* bare Ru(0001), reaction [C6H13S]* + Hf(NMe2)4 → NMe2* + [C6H13S]Hf(NMe2)3 (Hf(NMe2)4 = tetrakis(dimethylamido)hafnium) at a full inhibitor layer of hexanethiol (bound by HexSH → C6H13S* + ½ H2; 5.7 per nm²), less one molecule per cell,, 1.57 nm² cell: optB88-vdW//r2SCAN+rVV10 (remark: not checked against measurements; from a constrained structure, not a true saddle) transition-state energy (relative to the separated reactants) 4.19 eV, activation barrier (from the adsorbed state) 5.16 eV